First-principles data

crystal & space group & case & functional & remark & largest single-site spin moment (m_max) [μ_B] \\
\hline
PbFCl-type CeOCl(100) surface & P4/nmm & thickness t = 4.0 Å & MS0 & - & 0.911 \\
cubic ScCo(110) surface & Pm-3m & thickness t = 8.7 Å & DFT-HSE06 & - & 1.647 \\
MoBiF6 & R-3 & - & AM05 & - & 2.538 \\
monoclinic ordered GaTe0.5S0.5 & Cm & Zn_Ga center (site 1 of 6), sublattice concentration 1/18 & RS-DDH & - & 0.154 \\
monoclinic Fe3Pt4Ni2(100) surface & C2/m & thickness t = 15.7 Å & DFT-PBEsol & doubtful: the result may have an error that comes from the set-up or the analysis & 3.082 \\
triclinic Mo3VSe4Te4 & P1 & - & HSE03 & - & 1.418 \\
tetragonal Sr2HFCl2 & P-4m2 & S_Cl center, sublattice concentration 1/16 & DFT-PBEsol & doubtful: two programs disagree under PBEsol & 0.538 \\
MnNiS4 & Imma & N substituting for S (next to 2 Mn and 1 Ni), 12.5% N & r2SCAN+rVV10 & not the ground state; doubtful: the result may have an error that comes from the set-up or the analysis & 2.586 \\